Calculated properties

## electron-impact production of I⁺ from gaseous BI with neutral B and 2 free electrons in the final state
CCSD(T)//ωB97X-D3(BJ) results
remark: not checked against measurements
thermochemical threshold energy at 0 K: 13.61 eV